We ran HSE03 on RhCoCu2Al6(11-20) surface [P3m1] (t_film = 8.1 Å) and found that its vacuum work function is 4.65 eV. We ran DFT-LDA on an isolated sheet of trigonal aluminium selenide [P3m1, No. 156] (3 monolayers) (remark: doubtful) and found that its vacuum work function is 6.57 eV. When a (001) film of CrRh2 (about 11 Å thick, with Mo for the outermost Cr) is calculated with GGA-PBEsol, the vacuum work function is 5.00 eV. We ran GGA-PBEsol on the (100) surface of Ca2Pd6Sb [C2/m] (19.0 Å film) and found that its vacuum work function is 3.95 eV. We ran rev-vdW-DF2 on a triclinic Pd$_8$GaTe$_2$(010) slab [P$\bar{1}$, No. 2] (slab thickness = 12.0 Å) and found that its vacuum work function is 4.62 eV. When the (10-10) surface of Sc2BiSe [R-3m] (6.9 Å film) is calculated with GGA-PBEsol, the vacuum work function is 4.01 eV. When the (110) surface of VMnAl2 [F-43m] (8.3 Å film) is calculated with DFT-LDA (remark: doubtful), the vacuum work function is 4.56 eV. We ran SCAN+rVV10 on a L12 MgPt$_3$(111) slab (slab thickness = 6.8 Å) and found that its vacuum work function is 5.13 eV. We ran r²SCAN+D3(BJ) on a tetragonal WZnAl$_2$(100) slab [I$\bar{4}$m2, No. 119] (slab thickness = 5.5 Å) and found that its vacuum work function is 4.43 eV. We ran r²SCAN on the (110) surface of YPtGa4 [Cmcm] (8.1 Å film) and found that its vacuum work function is 3.84 eV. When a monoclinic La$_2$Cu$_2$O$_5$(100) slab [C2/m, No. 12] (slab thickness = 12.2 Å) is calculated with OFR2 (remark: doubtful), the vacuum work function is 4.26 eV. We ran HSEsol on a rhombohedral YScAsTe(11$\bar{2}$0) slab [R3m, No. 160] (slab thickness = 6.0 Å) and found that its vacuum work function is 3.44 eV. We ran HSE on a tetragonal MnFeHfSi$_2$(100) slab [I$\bar{4}$m2, No. 119] (slab thickness = 3.7 Å) (remark: doubtful) and found that its vacuum work function is 4.36 eV. When a trigonal Ag$_8$Cu(0001) slab [P$\bar{3}$1m, No. 162] (slab thickness = 20.8 Å) is calculated with GGA-PBEsol, the vacuum work function is 4.54 eV. We ran HSE on the (010) surface of W4Ni3 [Cm] (5.3 Å film) (remark: doubtful: the cells may differ in a second way, such as a distortion that only some of them made, so their differences needn't come from the stated change) and found that its vacuum work function is 4.26 eV. We ran WC on a rhombohedral Ba$_2$NiGe(11$\bar{2}$0) slab [R3m, No. 160] (slab thickness = 8.5 Å) and found that its vacuum work function is 1.52 eV. When a vanadium substitutional on tantalum in a sheet of Hf$_2$TaS$_3$Se$_3$ (x_V = 25%) is calculated with GGA-PBEsol (remark: doubtful), the vacuum work function is 5.10 eV. We ran GGA-PBEsol on a rhombohedral PtNi$_2$Si$_3$(11$\bar{2}$0) slab [R3m, No. 160] (slab thickness = 5.6 Å) (remark: doubtful: the cells may differ in a second way, such as a distortion that only some of them made, so their differences needn't come from the stated change) and found that its vacuum work function is 4.95 eV. When an orthorhombic WInO$_4$(010) slab [Cmmm, No. 65] (slab thickness = 7.0 Å) is calculated with r²SCAN+rVV10, the vacuum work function is 4.57 eV. We ran GGA-PBEsol on a tetragonal NiBi$_4$(101) slab [P4/nbm, No. 125] (slab thickness = 9.0 Å) and found that its vacuum work function is 4.02 eV. When a tetragonal ScZr$_5$Ru$_4$(101) slab [P4/mmm, No. 123] (slab thickness = 12.7 Å) is calculated with r²SCAN+rVV10, the vacuum work function is 3.89 eV. We ran GGA-PBEsol on a tetragonal Ir$_2$CoZn(110) slab [P4mm, No. 99] (slab thickness = 5.7 Å) and found that its vacuum work function is 5.16 eV. We ran r²SCAN+SOC on a tetragonal HfZr$_2$TiN$_4$(110) slab [P4mm, No. 99] (slab thickness = 9.0 Å) and found that its vacuum work function is 2.02 eV. When a rhombohedral V$_3$W$_3$Ge$_2$(10$\bar{1}$0) slab [R32, No. 155] (slab thickness = 9.8 Å) is calculated with vdW-DF3-opt2, the vacuum work function is 4.50 eV.